- Co2MnGa (P4/mmm, #123): r2SCAN meta-GGA density of states at the Fermi level 0.66 per eV per atom
- BaZnAm2S5 (I4/mcm, #140): r2SCAN meta-GGA density of states at the Fermi level 0.62 per eV per atom